Crystal & Case & Theory & Remark & E$_{saddle}$ w.r.t. isolated dangling bond (q = 0) + H$_{2}$(g) + hole at the Al$_{0.25}$Ga$_{0.75}$N VB edge [eV] \\
\hline
N-Si2 dangling bond near the polar Al$_{0.25}$Ga$_{0.75}$N/Si$_{3}$N$_{4}$ interfaces & 2.7 Å into the amorphous Si3N4 from interface 1, the metal face, (0001), of Al0.25Ga0.75N against Si3N4, total charge +1, reaction: among the atoms of N-H + H on an anion, a step that breaks Al-H, N-H and N-H and forms H-H and N-H & HSE06 & one path at one site in one model; a more direct path may be much lower; not checked against measurements & -1.91 \\